DFT results

- orthorhombic FeNiB<sub>2</sub> (Amm2, no. 38): LDA net magnetic moment 0.12 μB/atom
- tetragonal vanadyl molybdate (VMoO<sub>5</sub>) (P4/n, no. 85), two-dimensional (2D) nanosheet, 1 layer thick: r²SCAN+rVV10 net magnetic moment 0.14 μB/atom